H2Mn2O3 [No. 164]
functional: r2SCAN+rVV10
remark: not the ground state
m_e*: 0.35 m_0

Ba2MnSe4 [No. 69], -3% strain along the [100] axis, no transverse cell relaxation
functional: r²SCAN
remark: not the ground state
max. atomic spin moment m_s: 3.396 Bohr magnetons
elastic strain energy: 5.906 meV atom⁻¹
axial stress under uniaxial loading (tensile positive): -2.396 GPa